Crystal	Theory	Molar volume V/n [cm³/mol]	D_calc [g cm⁻³]
GeH₃(CN)	VASP (vdW-DF2)	52.1	1.95